Compound & Case & Theory & Remark & Forward H/D kinetic isotope effect at 125 °C & Forward H/D kinetic isotope effect at 400 °C & KIE (k$_{H}$/k$_{D}$) of the reverse reaction at 125 °C & KIE (k$_{H}$/k$_{D}$) of the reverse reaction at 400 °C \\
\hline
regular aluminum–oxygen bond near the interface of SiO$_{2}$ on the polar faces of Al$_{0.25}$Ga$_{0.75}$N & 0.1 Å into the amorphous SiO2 from interface 1, the metal face, (0001), of Al0.25Ga0.75N against SiO2, total charge 0, reaction: Al-O + H2O → Al-OH + H-O & r²SCAN + harmonic transition-state theory & one path at one site in one model; may include a change elsewhere in the stack; only H's modes are counted, with one too many at the saddle; no tunnelling; not checked against measurements & 1.3 & 1.2 & 1.2 & 1.1 \\